DFT results

r2SCAN meta-GGA run on Ta impurity at the fcc-Cu Σ13(320)[001] STGB, Cu-site substitution at the loosest site, GB area per solute 0.69 nm² (remark: this method missed its lab check) finished: solute segregation energy, referenced to a substitutional site in bulk Cu (negative values favour segregation) = -0.80 eV